DFT results

compound & space group & system & functional & Seebeck coefficient (1e+18 cm⁻³ doping, 600 K) [μV/K] & Seebeck coefficient (1e+19 cm⁻³ doping, 600 K) [μV/K] & Seebeck coefficient (1e+20 cm⁻³ doping, 600 K) [μV/K] & Seebeck coefficient (1e+21 cm⁻³ doping, 600 K) [μV/K] \\
\hline
KSr(CO3)F & P-6m2 & holes & HSE06 with spin–orbit coupling & 721 & 522 & 324 & 129 \\